Simulation summary

At the r2SCAN level, tetragonal NiPPd5 (space group P4/mmm, no. 123) shows a net moment of 0.00 μB per atom. At the r2SCAN level, rhombohedral La2O3 (space group R-3m, no. 166) shows a density of 5.56 g/cm³ and a cohesive energy of 6.73 eV/atom. Experimentally, La2O3 (P-3m1) has a density of 6.51 g/cm³ (theoretical full density) and a cohesive energy of 7.0141 eV per atom (0 K). At the PBEsol level, the (112) facet of tetragonal FeSc (space group I4/mcm, no. 140) shows a work function of 3.50 eV. According to r2SCAN, tetragonal F5K3Sr (space group P4/nmm, no. 129) has a volume of 18.2 Å³ per atom.